Computed values

Crystal & Space group & Case & Theory & Remark & Result & measured \\
\hline
α-RbN$_3$ & - & - & LDA & doubtful: it includes the strain energy of another functional's geometry & formation energy -0.40 eV atom⁻¹ & formation enthalpy = -0.29 kJ/mol, or -0.000751 eV/atom \\
Ag$_2$PdSn & P4/mmm, #123 & - & rSCAN & - & D(E) averaged from about 0.4 eV below to about 0.4 eV above E$_F$ 0.373 states/eV per atom & - \\
HfPt$_2$Ga & P6$_3$/mmc, #194 & lattice parameters set to TiPt$_2$Ga values & HSE06 & without LO-TO splitting & maximum zone-center phonon frequency (no LO-TO splitting) 254 cm^-1 & - \\
Si3C & Imm2 & - & CHGNet 0.3.0 (machine-learned potential) & without LO-TO splitting & maximum zone-center phonon frequency (no LO-TO splitting) 818 cm^-1 & - \\